First-principles data

Formula  Method  new Rh–C bond length in the first product [Å]  Mayer bond order of the new Rh-C bond in the first product  net atomic charge of Rh in the first product by Hirshfeld partitioning [e]  Length of the new aluminum–carbon bond in the second reaction product [Å]  Mayer bond order (MBO) of the newly formed Al–C bond in the second product  Hirshfeld atomic charge of Al in the second reaction product [e]
gas-phase ligand exchange Rh(EtCp)(CO)2 + Al(CH3)3 → Rh(CH3)(CO)2 + Al(EtCp)(CH3)2  ωB97X-D3(BJ)  2.04  0.86  0.23  2.25  1.87  0.48